compound & space group & method & density of states within about 0.2 eV of the Fermi level [states/eV per atom] \\
\hline
orthorhombic Pt$_6$Ag$_2$Zn & Fmmm & r2SCAN meta-GGA & 0.845 \\